Calculated properties

compound  space group  case  functional  remark  result
K4B10O15(OH)4  C2/c  Pm on K's site, site 8f at 0.22 0.39 0.35, in the growth that favours it most  r²SCAN with HSE06 band edges  -  charge-state +1 formation energy (EF at the VB maximum) 0.92 eV
BaB2Se4  Cccm, #66  interstitial boron (B_{i}), in the growth limit that most favours this defect  r²SCAN+rVV10 with HSE06 band edges  further charges may be stable  charge-state +3 formation energy (EF at the VB maximum) 1.77 eV; charge-state +2 formation energy (EF at the VB maximum) 1.58 eV; charge-state +1 formation energy (EF at the VB maximum) 1.02 eV; charge-state 0 formation energy (EF at the VB maximum) 2.91 eV; charge-state -1 formation energy (EF at the VB maximum) 4.10 eV
ordered Sc0.25Al0.75N  Cm, #8  interstitial nitrogen (N_{i}), in the growth limit that most favours this defect  r²SCAN with HSE06 band edges  -  charge-state +3 formation energy (EF at the VB maximum) 0.59 eV; charge-state +2 formation energy (EF at the VB maximum) 1.00 eV
tetragonal YNbO4  I41/a  Ti on Nb's site, in the growth that favours it most  r²SCAN with HSE06 band edges  further charges may be stable  charge-state -1 formation energy (EF at the VB maximum) 2.69 eV
Al2Ba3F12  Pnnm, #58  silicon incorporated on the aluminum sublattice (SiAl), in the growth limit that most favours this defect  r²SCAN with HSE06 band edges  -  charge-state +1 formation energy (EF at the VB maximum) -4.85 eV; charge-state 0 formation energy (EF at the VB maximum) 3.02 eV; charge-state -1 formation energy (EF at the VB maximum) 9.33 eV
Ba3NF3  P2_1/m, #11  lanthanum incorporated on the barium sublattice (LaBa), Wyckoff position 2e at (0.08, 0.25, 0.37), chemical potentials fixed by the host's decomposition products  r²SCAN with HSE06 band edges  further charges may be stable  charge-state +1 formation energy (EF at the VB maximum) -1.09 eV; charge-state 0 formation energy (EF at the VB maximum) 1.17 eV
ordered Sr0.2Ca0.8O  C2/m, #12  nitrogen incorporated on the oxygen sublattice (NO), 2c site at fractional coordinates (0, 0, 0.5), growth optimized for forming this defect  r²SCAN with HSE06 band edges  -  charge-state +2 formation energy (EF at the VB maximum) -0.41 eV
ordered Sc0.25Ga0.75N  Cm, #8  gallium on the nitrogen site (GaN), Wyckoff position 2a at (0.31, 0, 0.3), chemical potentials most favourable to the defect  r²SCAN with HSE06 band edges  further charges may be stable  charge-state +4 formation energy (EF at the VB maximum) -2.34 eV; charge-state +3 formation energy (EF at the VB maximum) -1.04 eV; charge-state +2 formation energy (EF at the VB maximum) 0.38 eV